Q: What does transition-state theory on rev-vdW-DF2//r2SCAN+rVV10 give for the etch step (*O)2SiF2 + HF(g) + HF(g) → (*O)SiF3 + *OH + HF(g) (HF breaking the Si-O back bond, with a second HF as the proton's relay; once the site has reacted with 1 HF) on (101) face of α-cristobalite SiO$_2$ carrying 4.9 NH$_2$ per nm² (A$_{cell}$ = 1.63 nm²) (remark: r2SCAN+rVV10 missed its lab check on barriers; a higher saddle may lie on the way; the surface is metastable, as it has a lower form)?
A: The log10 of the rate constant in s⁻¹ for reaction from the adsorbed state at 25 °C is -9.2, the log10 of the rate constant in s⁻¹ for reaction from the adsorbed state at 250 °C is -0.1 and the log10 of the rate constant in s⁻¹ for reaction from the adsorbed state at 600 °C is 4.8.

Task: estimate the LAK on r2SCAN geometries result for a Zn atom (bonded to 4 O; 3.72 Å from the defect) at interstitial H (charge -1; as a hydroxyl; nearest metals Zn at 2.4 Å, In at 2.8 Å, In at 2.9 Å, In at 3.0 Å and In at 3.1 Å) in amorphous oxide of In and Zn in the atomic ratio 2:1 (remark: such values missed their lab check; a learned potential made the glass; metals trap two of the electrons, and in HSE06 such forms are almost never as stable as charge +1).
Answer: ⁶⁷Zn quadrupolar coupling constant C_Q 16.7 MHz

Task: estimate the r2SCAN ΔSCF on r2SCAN+rVV10 geometries result for a surface O atom (bonded to 3 Hf, and to Ti of the adsorbate; 3.2 Å below the adsorbate-free surface's top heavy atom) beside intact adsorbed TiCl4 on amorphous HfO2 with 6.7 F per nm² (coverage 0.84 per nm²) (remark: its lab check passed, but had no case like this; one small patch, and a learned potential made the glass; the surface is metastable, as it has a lower form; a bond of the surface opens).
Answer: E$_B$(O 1s) (adsorbate-free surface E$_{vac}$ = 0, calibrated to one experimental line) 535.91 eV, O 1s CLS relative to the substrate component 0.28 eV, O 1s BE shift from the substrate line (initial-state part only) 0.53 eV and ΔBE_final(O 1s) vs. substrate peak -0.25 eV

Q: What does ωB97X-D3(BJ) give for the transition state of the gas-phase protolysis Mo(CH2CHCH2)Cp(CO)2 + HN(CH3)2 → Mo(N(CH3)2)Cp(CO)2 + CH3CHCH2 (on the singlet surface)?
A: The incipient H–C bond distance is 1.27 Å and the Mayer bond order of the incipient H···C bond is 0.71.

Task: estimate the r2SCAN+rVV10//rev-vdW-DF2 result for the surface reaction SiHCl$_3$(ads) → SiCl$_3$(ads) + H(ads) on NiSi(111) (Ni/Si termination, Ni precoverage 7.8 nm⁻²) (slab cell with a surface area of 1.16 nm²) (remark: the same calculation in rev-vdW-DF2 missed its lab check on clean surfaces' barriers; an adsorbed state may be short-lived; it may split as it lands; no saddle, as the path falls straight to the products).
Answer: E$_{max}$(proposed path) − E(adsorbed reactant) 0.10 eV

Task: estimate the r2SCAN+rVV10//rev-vdW-DF2 result for the reaction CoCp(CO)2* → CoCp(CO)* + CO* on Si-terminated CoSi2(111) precovered with 6.1 I per nm² (slab cell with a surface area of 1.49 nm²) (remark: the same calculation in rev-vdW-DF2 missed its lab check on clean surfaces' barriers; the layer rearranges into a higher form than its reference, and a lower one may exist; the search may have missed a lower arrangement of the layer).
Answer: forward activation barrier from the adsorbed reactant 0.70 eV and apparent activation barrier, referenced to the gas-phase reactant 0.11 eV

Q: What does r2SCAN ΔSCF on r2SCAN+rVV10 geometries give for a C atom (in C2H6FSi; bonded to 3 H and Si) of reacted SiMe3F (split into C2H6FSi (on Mo) and CH3 (on Mo)) on bare Mo(110) surface (adsorbate coverage of 0.89 per nm²) (remark: not checked against measurements; other products may be lower)?
A: The core-level C 1s binding-energy shift (relative to C bonded to 3 H and Si in gaseous SiMe3F, after adding the adsorbate-free surface's work function) is -1.20 eV, the initial-state part of the C 1s shift (relative to C bonded to 3 H and Si in gaseous SiMe3F, after adding the adsorbate-free surface's work function) is 0.96 eV and the final-state (screening) part of the C 1s shift (relative to C bonded to 3 H and Si in gaseous SiMe3F, after adding the adsorbate-free surface's work function) is -2.16 eV.

Q: What does rev-vdW-DF2 give for the band of the symmetric N-C stretch of CH3 bonded to N (one mode per cell) at the reacting site after the step SiMe3* → SiMe2* + Me* (earlier: SiMe3(NMe2) dissociates at its bond to NMe2) on pristine Ir(111) (1.0 nm² per periodic cell) (remark: the product may have lower forms)?
A: The average length of the stretching bonds is 1.474 Å.

Q: What does RPBE//rev-vdW-DF2 give for the reaction Ru(Me-amd)2(CO)2* → Ru(Me-amd)(CO)2* + Me-amd* on Al-terminated RuAl(100) precovered with 14.9 Al per nm² (1.61 nm² cell, Me-amd: N,N'-dimethylacetamidinate) (remark: the surface itself rearranges; the layer is metastable; the clean surface was searched harder than the layer; DFT didn't follow the whole path; it binds differently on the clean surface; the clean surface's value is doubtful)?
A: The ΔE$_a$,app (covered − clean), with gas-phase reference states is 0.93 eV.

Task: estimate the GGA-PBEsol result for HfO$_2$ in the polar orthorhombic Pca2_1 structure with S substituted on 3.12% of the anion sites (no applied stress or strain, modeled with a Hf$_{32}$O$_{62}$S$_2$ cell) (remark: not checked against measurements).
Answer: mean optical dielectric constant 5.37

Q: What does r2SCAN+rVV10 give for the band of the bend of OH bonded to two Al (mixed with the bend of OH bonded to two Al and Mo; the highest in wavenumber of 7 such; one mode per cell) at the reacting site before the step O-H* + (O)2MoF4* → (O)3MoF3* + HF (earlier: MoF6 binds at O-H and loses F as HF, then the grafted group loses F as HF to another O-H) on hydroxylated α-Al2O3(0001), with 15.3 bridging OH per nm² (1.4 nm² cell) (remark: such values missed their lab check in r2SCAN+rVV10)?
A: The harmonic wavenumber is 1055 cm^-1 and the vibrational wavenumber in the harmonic approximation with hydrogen exchanged for deuterium is 778 cm^-1.

Q: What does transition-state theory on HSE06-D3(BJ)//r2SCAN+rVV10 with a ωB97M-V cluster correction give for the etch step H(g) → H (on the site's neighbour Si), with the surface's Ge-Si parted (the first reaction of H• near the Ge-Si back bond of (*Si)2(*SiCl)GeCl) on chlorine-passivated Si$_{0.5}$Ge$_{0.5}$(100)-2×1 surface with a single Cl bonded to every dimer atom (near the site: one Si that starts bonded to Si at 2.34, Ge at 2.39, Ge at 2.40 and Ge at 2.40 Å, 1.22 nm² cell) (remark: r2SCAN+rVV10 missed its lab check on barriers; another bond may react more easily; one random arrangement of the alloy; semilocal DFT tends to lower or remove radicals' barriers; the saddle may be that of another motion)?
A: The log10 of the reaction rate per free site in s⁻¹ from the gas phase at 1 Torr and 25 °C is 4.4, the log10 of the reaction rate per free site in s⁻¹ from the gas phase at 1 Torr and 250 °C is 4.8 and the log10 of the reaction rate per free site in s⁻¹ from the gas phase at 1 Torr and 600 °C is 5.1.

Task: estimate the r²SCAN result for an O atom (bonded to 2 In, 1 Ga and 1 Zn; 3.14 Å from the defect) at an O vacancy (charge +2; the missing O was bonded to 2 Ga and 1 Zn; nearest metals Zn at 2.1 Å, Ga at 2.3 Å, Ga at 2.9 Å, Ga at 3.0 Å and Zn at 3.7 Å) in amorphous In-Ga-Zn-O (In:Ga:Zn = 1:2:1) (remark: such values missed their lab check; a learned potential made the glass).
Answer: ¹⁷O quadrupolar coupling constant C_Q 2.19 MHz and electric field gradient asymmetry parameter 0.14

Q: What does rev-vdW-DF2 give for the band of the Si-Cl stretch of Cl bonded to Si (one mode per cell) at the reacting site before the step Cl* + H* → HCl(g) (at neighbouring atoms of two dimers in one row (Si-Cl and Ge-H)) on Si(001)-2×1 without spectator adsorbates (2.4 nm² per periodic cell) (remark: not checked against measurements)?
A: The infrared band strength per cell for out-of-plane polarisation is 24 km/mol.

Q: What does BEEF-vdW on rev-vdW-DF2 geometries give for an ordered monolayer of the carboxylic acid C7HF5O2 (R-COOH → RCOO* + ½ H2, R = pentafluorophenyl) on bare (100)-oriented TiN surface (molecules packed at 3.74 per nm², 2 to a cell) (remark: not checked against measurements)?
A: The grafting energy per molecule from the vapour onto the ungrafted surface (favourable when negative) is -2.58 eV and the substrate workfunction (WF) before SAM deposition is 3.15 eV.

Q: What does r2SCAN+rVV10 give for dicobalt hexacarbonyl tert-butylacetylene adsorbed on a free monolayer of WS2 (not dissociated, surface concentration 0.72E14 cm-2)?
A: The substrate deformation energy E$_{def}$,sub is 0.00 eV, the adsorbate preparation energy is 0.01 eV, the interaction energy between the distorted adsorbate and distorted surface is -0.75 eV and the ΔE$_c$,nl on adsorption (nonlocal dispersion term) is -0.66 eV.